a-SiO₂ (1 OH per 6 Si, Si₃₆O₇₅H₆ supercell), reaction Si-OH + H2S → Si-SH + H2O of one molecule with one Si-OH bond, one typical bond, r(Si–O) = 1.62 Å, CN(attacked Si) = 4 O, CN(leaving O) = 1 H + 1 Si, θ at O = 114° relative to the bond / transition-state theory on r²SCAN+rVV10 (remark: not checked against measurements; the glass is a bond-switching model; may be several orders of magnitude too high; the highest of 2 saddles; no tunnelling or back reaction) / log10 of the rate constant in s⁻¹ from the pre-reaction complex at 25 °C: -21.5 / log10 per-bond rate (s⁻¹, equilibrated with 1 bar of gas, 25 °C): -22.0
gaseous PO2, name: phosphorus dioxide / G0W0@ωB97X-D3(BJ)//ωB97X-D3(BJ) (remark: not checked against measurements) / negative of the energy of occupied level 7 relative to vacuum, counted from the highest, degenerate levels grouped: 16.2 eV / negative of the energy of occupied level 8 relative to vacuum, counted from the highest, degenerate levels grouped: 18.1 eV / negative of the energy of occupied level 9 relative to vacuum, counted from the highest, degenerate levels grouped: 19.0 eV / negative of the energy of occupied level 10 relative to vacuum, counted from the highest, degenerate levels grouped: 31.1 eV / negative of the energy of occupied level 11 relative to vacuum, counted from the highest, degenerate levels grouped: 31.8 eV / negative of the energy of occupied level 12 relative to vacuum, counted from the highest, degenerate levels grouped: 32.4 eV
SiC (P63mc), interstitial Ni at the Si core of the basal 90° Shockley partial, 4H polytype, Burgers vector 1/3⟨1-100⟩, line along ⟨11-20⟩, glide plane (0001), core structure: glide set, with the single-period reconstruction, one defect per 12.3 Å of line / HSE06 on r²SCAN geometries (remark: not checked against measurements) / +1/0 charge-state transition energy in the bulk crystal, away from the dislocation, referenced to the bulk valence band edge: 0.70 eV
an extra Re atom in amorphous Ni50Zr50, relaxed from the largest voids, mean over sites / PBEsol on r²SCAN geometries (remark: the same calculation in r2SCAN missed its lab check; a learned potential made the glass; some hops end in hardly any well; other atoms move most in some hops; single hops understate the barrier to diffusion) / minimum migration energy for one hop: 1.03 eV
Sn substituting for Ir at the Σ3 (111)[1-10] symmetric tilt grain boundary in IrAl with the CsCl structure, on the most open Ir site of the GB, 1 solute/0.62 nm² / DFT-r2SCAN (remark: not checked against measurements) / energy change on moving the solute from a substitutional site in bulk IrAl to the segregation site: -3.19 eV
Ir (No. 225), Nb randomly substituted for Ir, c = 2.9/100 per lattice site, no phonons, direction-averaged / PBEsol + Kubo-Greenwood (remark: spin-orbit coupling, which is left out, would probably raise it) / residual (zero-temperature) resistivity: 7.2 μΩ-cm / residual electrical resistivity normalized by defect concentration: 2.5 μΩ cm per % of sites
fivefold-coordinated site on ScF₃(100), ligand transfer F* + AlCl(CH3)2 → CH3* + AlFCl(CH3), which hands CH3 to a top Sc atom (originally bonded to 5 F; already with 2 CH3 in place of as many F), 1.62 nm² slab cell / HSE06-D3(BJ)//r²SCAN+rVV10 (remark: not checked against measurements; other bonds change too) / ΔE from separated reactants to adsorbed products, prior to desorption: 0.25 eV
zinc blende BN, Ti at the B position, ground-state configuration in each charge state / DD-r²SCAN (remark: not checked against measurements) / relaxation volume of the defect with charge 0: 12.1 Å3 / strain derivative of the formation energy in charge state 0 under tensile biaxial strain in the (001) plane: -488 meV/% / strain derivative of the defect formation energy under uniaxial tension along [110], charge state 0: -246 meV/%
Zr-O bond breaking by H2O in the water-solvated Zr(OH)₃-OZr(OH)₃ cluster model of ZrO₂, microsolvated by 6 additional waters, hydrolysis in pure water / ωB97M-V/SMD//B3LYP-D4 (remark: this method missed its lab check; the metal has fewer neighbors than in many solids, so may react far more easily than its film; the metal may hold too few waters; ωB97M-V's barriers on metals are below measured ones; forms with a further bridge, which can be much lower, were left out) / gas-phase electronic term ΔE‡_gas of the Gibbs energy of activation at 25 °C: 40.9 kJ/mol / ΔΔG‡_solv (continuum model, 25 °C): 4.8 kJ/mol / ZPE part of the Gibbs barrier (25 °C): -4.3 kJ/mol / thermal contribution to the activation enthalpy (excluding zero-point energy) at 25 °C: -2.7 kJ/mol / activation entropy term −TΔS‡ at 25 °C: 7.6 kJ/mol
an O vacancy with added F near the interface of monoclinic HfO2(001) on amorphous SiO2, 0.5 Å into the monoclinic HfO2 from interface 2 / TASK (remark: one site in one model; a metastable level in HSE06; includes a wider rearrangement of the stack; the same calculation in HSE06 missed its lab check) / thermodynamic transition level ε(0/-1) referenced to the valence band maximum of monoclinic HfO₂: 3.59 eV
diamond-cubic Ge, W on a lattice site, at the measured lattice, charge -1, spin 1/2, about D2d symmetry, nucleus: Ge with 4 Ge at 2.45 Å, 8.01 Å from the atom with the most spin, mean of 4 alike / DFT-HSE06 (remark: the isotropic part lacks core polarization) / germanium-73 hyperfine tensor eigenvalue closest to zero: -0.65 MHz / ⁷³Ge principal hyperfine coupling constant of intermediate magnitude: -0.67 MHz / ⁷³Ge principal hyperfine coupling constant (largest in magnitude): -0.87 MHz
amorphous In-Zn-O with In:Zn = 1:1, O atom (bonded to 4 In; 3.34 Å from the defect) at an O vacancy with one H 2.3 Å away (charge -1; as H on metal; the missing O was bonded to 1 In and 3 Zn; the metals nearest to the vacant site are In at 1.5 Å, Zn at 1.7 Å, Zn at 1.9 Å, Zn at 2.4 Å and Zn at 3.4 Å) / DFT-r2SCAN (remark: such values missed their lab check; a learned potential made the glass; it may ionize in a larger cell; metals trap two of the electrons, and in HSE06 such forms are almost never as stable as charge +1) / C_Q(¹⁷O): -2.08 MHz / electric-field-gradient (EFG) asymmetry η: 0.35